At the r2SCAN level, an O atom (bonded to 2 In and 2 Zn; 3.32 Å from the defect) at an O vacancy holding one H (charge -1; as H on metal; the missing O was bonded to 2 In and 1 Ga; nearest metals Ga at 2.1 Å, Ga at 2.3 Å, In at 2.6 Å, In at 2.8 Å and In at 3.5 Å) in a-InGaZnO4 (remark: such values missed their lab check; a learned potential made the glass; it may ionize in a larger cell; metals trap two of the electrons, and in HSE06 such forms are almost never as stable as charge +1) shows a quadrupole coupling C_Q of ¹⁷O of -1.55 MHz and a field-gradient asymmetry η of 0.43. According to ωB97X-D3(BJ), the product complex of the gas-phase reaction Si(OCH3)3(CH2CH2CH3) + B(OH)(OSiH3)2 → Si(OCH3)2(CH2CH2CH3)(OB(OSiH3)2) + CH3OH (singlet; second reactant: a molecular model of boron's hydroxyl; surface modeled: silica) has a Si-O distance (bond that the reaction breaks) of 3.57 Å, a Si-O Mayer bond order (bond that the reaction breaks) of 0.00, a H-O distance (bond that the reaction breaks) of 2.65 Å, a H-O Mayer bond order (bond that the reaction breaks) of 0.00, a Si-O distance (bond that the reaction forms) of 1.64 Å and a Si-O Mayer bond order (bond that the reaction forms) of 1.12.